Computed values

* HgGa4As4Se (space group R3m): r2SCAN+rVV10 shear elastic modulus 38 GPa, tensile modulus 97 GPa
* SrGaSn (space group P63/mmc): r2SCAN meta-GGA shear elastic modulus 30 GPa, tensile modulus 73 GPa